DFT results

crystal  space group  system  functional  computed band gap Eg [eV]
Sr2CuGa2P3  P-6m2, No. 187  -  DD-r²SCANH with spin-orbit coupling  0.6
BeCo2O4  Pnma, No. 62  without spin polarization  r²SCAN  1.4